Compound; Symmetry; Method; Result
Y2TiRh5B2; P4/mbm; DFT-r2SCAN; "mean Bader charge on yttrium atoms 1.70 e; mean Bader charge on titanium atoms 1.46 e; mean Bader charge on rhodium atoms -0.89 e; mean Bader charge on boron atoms -0.21 e"
CaMgPd; #189; DFT-r2SCAN; "mean Bader charge on calcium atoms 1.33 e; mean Bader charge on magnesium atoms 1.27 e; mean Bader charge on palladium atoms -2.60 e"
MgPd2Pt5; #139; DFT-r2SCAN; "mean Bader charge on magnesium atoms 1.66 e; mean Bader charge on palladium atoms 0.09 e; mean Bader charge on platinum atoms -0.37 e"
Ba2PdCu; #160; r2SCAN+rVV10; "mean Bader charge on barium atoms 0.81 e; mean Bader charge on palladium atoms -1.13 e; mean Bader charge on copper atoms -0.50 e"
Sr2Au3Zn4In; #115; DFT-r2SCAN; "mean Bader charge on strontium atoms 1.43 e; mean Bader charge on gold atoms -1.12 e; mean Bader charge on zinc atoms 0.12 e; mean Bader charge on indium atoms 0.01 e"
CaU2O6; Immm; r2SCAN+U; "mean Bader charge on calcium atoms 1.61 e; mean Bader charge on uranium atoms 2.87 e; mean Bader charge on oxygen atoms -1.22 e"
TiPS; #71; DFT-r2SCAN; "mean Bader charge on titanium atoms 1.67 e; mean Bader charge on phosphorus atoms -0.73 e; mean Bader charge on sulfur atoms -0.94 e"
MnAs2S4; #12; r2SCAN+rVV10; "mean Bader charge on manganese atoms 1.28 e; mean Bader charge on arsenic atoms 0.91 e; mean Bader charge on sulfur atoms -0.77 e"
Cs3BiF8; #186; DFT-r2SCAN; "mean Bader charge on cesium atoms 0.93 e; mean Bader charge on bismuth atoms 3.00 e; mean Bader charge on fluorine atoms -0.72 e"
Tl2CeUO6; #225; DFT-r2SCAN; "mean Bader charge on thallium atoms 0.76 e; mean Bader charge on cerium atoms 2.40 e; mean Bader charge on uranium atoms 2.99 e; mean Bader charge on oxygen atoms -1.15 e"
LaCo3O6; #12; r2SCAN+U; "mean Bader charge on lanthanum atoms 2.24 e; mean Bader charge on cobalt atoms 1.48 e; mean Bader charge on oxygen atoms -1.11 e"
NaTbGeO4; #62; DFT-r2SCAN; "mean Bader charge on sodium atoms 0.88 e; mean Bader charge on terbium atoms 2.25 e; mean Bader charge on germanium atoms 2.41 e; mean Bader charge on oxygen atoms -1.39 e"